Computed values

We ran GGA-PBEsol on RbIF6 in R-3m and found that its ΘD (elastic) is 157.3 K. When zinc-blende CuO (+2.4% uniaxial strain along [110], other dimensions held) is calculated with r²SCAN, the mean NN distance is 1.948 Å, the min. Cu–1NN distance is 1.948 Å and the distance from copper to the furthest atom in its first coordination sphere is 1.949 Å. We ran HISS on N3Cl in Cmc21 (at 4 GPa) and found that its calculated smallest valence-to-conduction band gap at the same k-point is 4.228 eV. When Zn3BeS4 in P-43m is calculated with GGA-PBEsol, the formation enthalpy is -0.88 eV atom⁻¹.